{"compound": "Ni5SiSe2", "system": "neutral antisite Ni on the Se sublattice (Ni_Se) in a sheet, simulation box of 32 atoms", "method": "SCAN+rVV10", "remark": "doubtful", "work function [eV]": 4.54}
{"compound": "LaAsP", "space_group": "P21/c", "system": "(110) surface, 10.1 Å film", "method": "DFT (PBEsol)", "work function [eV]": 3.53}
{"compound": "CeC2", "system": "(110) film, about 10 Å thick, with Ca for the outermost Ce", "method": "HSE06 hybrid DFT", "remark": "doubtful", "work function [eV]": 2.95}
{"compound": "Zn3In", "system": "thin (001)-oriented layer, roughly 8 Å in thickness, outermost In sites occupied by Pb", "method": "DFT (PBEsol)", "work function [eV]": 4.21}
{"compound": "tetragonal Ta5Mo3", "space_group": "P4/mmm, #123", "system": "(110) slab, t_film = 4.5 Å", "method": "HSE06 hybrid DFT", "work function [eV]": 4.63}
{"compound": "Sc2HfRu3", "space_group": "P4/mmm", "system": "(101) surface, 12.1 Å film", "method": "r2SCAN meta-GGA", "work function [eV]": 3.53}
{"compound": "Ti2NbSi6", "space_group": "C222", "system": "(001) surface, 19.7 Å film", "method": "DFT (PBEsol)", "work function [eV]": 3.84}
{"compound": "Cu5Ge", "space_group": "C2/m", "system": "(100) surface, 7.6 Å film", "method": "DFT (PBEsol)", "work function [eV]": 4.29}
{"compound": "tetragonal BaAu2ZnIn", "space_group": "I-4m2, #119", "system": "(100) slab, t_film = 4.5 Å", "method": "vdW-DF3-opt2", "work function [eV]": 3.38}
{"compound": "tetragonal SrPt4Ga2", "space_group": "P4_2/mnm, #136", "system": "(001) slab, t_film = 6.0 Å", "method": "HSE06 hybrid DFT", "work function [eV]": 4.15}
{"compound": "tetragonal Zr3S", "space_group": "I-4, #82", "system": "(100) slab, t_film = 10.7 Å", "method": "DFT (PBEsol)", "work function [eV]": 3.43}
{"compound": "cubic Ta3Al2C", "space_group": "P4_132, #213", "system": "(001) slab, t_film = 5.3 Å", "method": "MS1", "work function [eV]": 3.86}
{"compound": "Au3Ag3In2", "space_group": "P3m1", "system": "(11-20) surface, 7.4 Å film", "method": "WC", "work function [eV]": 4.20}
{"compound": "monoclinic Ba2AgCu", "space_group": "P2_1/m, #11", "system": "(010) slab, t_film = 9.3 Å", "method": "DFT-LDA", "work function [eV]": 1.73}
{"compound": "triclinic Ti2TaNb3", "space_group": "P-1, #2", "system": "(001) slab, t_film = 13.8 Å", "method": "r2SCAN meta-GGA", "work function [eV]": 4.67}
{"compound": "NaNiO2", "space_group": "P21/c", "system": "(010) surface, 7.5 Å film", "method": "HSE06 hybrid DFT", "work function [eV]": 4.06}
{"compound": "tetragonal ScZrTe", "space_group": "P4/nmm, #129", "system": "(101) slab, t_film = 10.9 Å", "method": "vdW-DF", "work function [eV]": 2.39}
{"compound": "SrPd4Bi2", "system": "thin (001)-oriented layer, ≈11-Å-thick layer with the outermost Bi substituted by Sn, indices in the ordered crystal's lattice basis", "method": "r2SCAN meta-GGA", "work function [eV]": 3.98}
{"compound": "tetragonal AgIn8", "space_group": "I4/mmm, #139", "system": "(101) slab, t_film = 8.2 Å", "method": "DFT (PBEsol)", "remark": "doubtful: the cells may differ in a second way, such as a distortion that only some of them made, so their differences needn't come from the stated change", "work function [eV]": 3.82}
{"compound": "tetragonal Ti2Ge", "space_group": "I4/mcm, #140", "system": "(101) slab, t_film = 11.7 Å", "method": "DFT-LDA", "work function [eV]": 3.73}
{"compound": "tetragonal Zr3NbPd2", "space_group": "P4/mmm, #123", "system": "(101) slab, t_film = 12.7 Å", "method": "r2SCAN meta-GGA", "work function [eV]": 3.87}
{"compound": "Ta6Mo", "space_group": "I4/mmm", "system": "(101) surface, 9.6 Å film", "method": "WC", "work function [eV]": 3.19}
{"compound": "monoclinic V4W5", "space_group": "C2/m, #12", "system": "(001) slab, t_film = 19.5 Å", "method": "HSE06 hybrid DFT", "work function [eV]": 3.47}
{"compound": "Ta5Ga3", "system": "thin (100)-oriented layer, roughly 10 Å in thickness, outermost Ga sites occupied by Al", "method": "r2SCAN meta-GGA", "work function [eV]": 4.30}
{"compound": "YGa3Al2", "space_group": "P-3m1", "system": "(11-20) surface, 4.5 Å film", "method": "DFT (PBEsol)", "work function [eV]": 4.14}
{"compound": "tetragonal Fe5AlSi4", "space_group": "P4/mmm, #123", "system": "(110) slab, t_film = 7.8 Å", "method": "HSE12s", "work function [eV]": 4.73}
{"compound": "triclinic RuAs3", "space_group": "P-1, #2", "system": "(001) slab, t_film = 19.3 Å", "method": "DFT (PBEsol)", "work function [eV]": 4.82}
{"compound": "Ta4W", "system": "(100) film, about 7 Å thick ({210} on the underlying cubic axes), with V for the outermost Ta", "method": "r2SCAN meta-GGA", "work function [eV]": 4.08}
{"compound": "monoclinic Ca2Pd2In3", "space_group": "C2/m, #12", "system": "(110) slab, t_film = 8.0 Å", "method": "r2SCAN+D3(BJ)-ATM", "work function [eV]": 3.15}
{"compound": "tetragonal CaRu2C2", "space_group": "I4/mmm, #139", "system": "(100) slab, t_film = 5.7 Å", "method": "DFT (PBEsol)", "remark": "doubtful", "work function [eV]": 4.42}
{"compound": "hexagonal Fe3As", "space_group": "P6_3/mmc, #194", "system": "(0001) slab, t_film = 4.2 Å", "method": "HSE06 hybrid DFT", "work function [eV]": 4.40}
{"compound": "hexagonal magnesium diboride", "system": "(10-11) slab, t_film = 6.3 Å", "method": "HSEsol", "work function [eV]": 3.72}